Ba1 Mn2 O8 P2 (space group R$\bar{3}$) / HSE06 hybrid DFT / calculated band gap E$_g$: 5.7 eV
In2CrPuO8 (space group Cmmm) / r2SCAN+U / calculated band gap E$_g$: 0.3 eV
Na2 O6 Pt2 Zn1 (space group C2/m) / HSE06 hybrid DFT / calculated band gap E$_g$: 3.7 eV
La2 Rb2 Se6 U1 (space group C2/m) / r2SCAN+rVV10 / calculated band gap E$_g$: 1.0 eV
ErYO2(OH)2 (space group Pm) / HSE06 hybrid DFT (remark: 4f levels left out) / calculated band gap E$_g$: 5.7 eV
KBiCu2S3 (space group P-1) / HSE06 hybrid DFT / calculated band gap E$_g$: 1.4 eV
O6 Pt1 Rb1 W1 (space group Imma) / r2SCAN meta-GGA / calculated band gap E$_g$: 0.0 eV
C1 Eu2 O7 Si1 (space group P$\bar{1}$) / r2SCAN meta-GGA / calculated band gap E$_g$: 0.3 eV